| Compound | Symmetry | System | Method | Remark | Result |
|---|---|---|---|---|---|
| HCl/α-MoO3(010) adsorption system (10.8 molecules nm⁻², initially clean surface) | - | 1.29 nm² surface cell | r2SCAN+rVV10 | a rebuilt layer, which a real surface needn't reach; the slab may be too thin | mean QTAIM (Bader) atomic charge in the starting surface, surface O subsequently bonded to 1 added H -1.13 e; mean net atomic charge (Bader) after modification, surface O with 1 added H neighbors -1.20 e; mean O–Mo back-bond length before modification, for back bonds that stay intact, surface O bonded to 1 of the added H 1.939 angstrom; mean O–Mo back-bond length after modification, intact back bonds of surface O bonded to 1 added H 1.942 angstrom |
| indium gallium oxide (amorphous, 2 In per 1 Ga) | - | O atom (bonded to 3 In; 3.79 Å from the defect) at interstitial H (charge -1; as H on metal; nearest metals Ga at 1.7 Å, In at 1.9 Å, In at 2.9 Å, In at 3.2 Å and Ga at 3.6 Å) | LAK on r2SCAN geometries | such values missed their lab check; a learned potential made the glass; usually not the lowest form at this charge | ¹⁷O QCC (C_Q) 5.28 MHz |
| a-Si3N4 terminated by F (4.3 nm⁻²) and NH (4.3 nm⁻²) | - | N atom (bonded to 2 C and Hf; one of 3 alike) of intact adsorbed Hf(NMe2)4, at a coverage of 0.86/nm² | r2SCAN ΔSCF on r2SCAN+rVV10 geometries | its lab check passed, but had no case like this; one small patch, and a learned potential made the glass; the surface is metastable, as it has a lower form | BE(N 1s) relative to E_vac of the surface prior to adsorption (single-line experimental calibration) 402.86 eV; N 1s CLS relative to the substrate component 0.05 eV; initial-state contribution to the N 1s core-level shift relative to the substrate peak -0.13 eV; final-state contribution to the N 1s core-level shift relative to the substrate peak 0.18 eV |
| conversion of adsorbed Ir(cod) and adsorbed O into adsorbed Ir(cyclo[CH2CH2CHCHCH2CHCHCH]) and adsorbed OH on iridium(100) | - | cod: 1,5-cyclooctadiene | harmonic transition-state theory on rev-vdW-DF2 | this method missed its lab check on barriers | 200 °C forward rate constant per site at unit coverages, log10(k/s⁻¹) 3.1; 300 °C forward rate constant per site at unit coverages, log10(k/s⁻¹) 4.8; 400 °C forward rate constant per site at unit coverages, log10(k/s⁻¹) 6.0; common logarithm of the rate constant of the back reaction in s⁻¹ per site, at 300 °C and unit coverages 4.0 |
| wurtzite GaN | P63mc | F on N's site next to Zn on Ga's site, charge 0, spin 1/2, about C1 symmetry, nucleus: N with 4 Ga at 1.94 to 1.96 Å, 1.96 Å from the atom with the most spin, the higher in isotropic coupling's size of 2 such | r2SCAN on HSE06 geometries | this charge is never the stable one | e²Qq/h (¹⁴N) -0.10 MHz; spin density integrated over the atom's Voronoi cell 0.066 electrons |
| InAlP2 | P-4m2 | interstitial Li, with the pure elements as reservoirs | hybrid DFT (HSE06) | a lower state may be missing; not checked against measurements | formation energy with the Fermi level at midgap -0.52 eV; thermodynamically stable charge state at E_F = E_VBM + E_g/2 1 e; formation energy at the VBM for charge state +1 -1.65 eV |
| Si-O bond scission in SiF3-OHf(OH)3 (Hf silicate cluster model) by aqueous F⁻ | - | extra explicit waters: 3, etchant: 1 M, mechanism: associative, path: alternative to the lowest found | ωB97M-V/SMD//B3LYP-D4 | this method missed its lab check; the metal has fewer neighbors than in many solids, so may react far more easily than its film; the metal may hold too few waters; forms with a further bridge, which can be much lower, were left out | overall free-energy barrier ΔG‡ (25 °C, largest climb from the reactants or any earlier minimum) 46.0 kJ mol⁻¹ |
| alpha-quartz SiO2 | #154 | pair made of a N atom occupying an O lattice site and an interstitial Li atom, charge +1, spin 1/2, about C1 symmetry, nucleus: O with 2 Si at 1.60 to 1.62 Å, 2.67 Å from the atom with the most spin | PBEsol on HSE06 geometries | - | Fermi contact hyperfine coupling a_iso of ¹⁷O -0.78 MHz; ¹⁷O anisotropic HFCC A_aniso (A∥ = A_iso + 2A_aniso) -7.76 MHz; ¹⁷O C_Q -4.91 MHz; spin density integrated over the atom's Voronoi cell 0.044 electrons |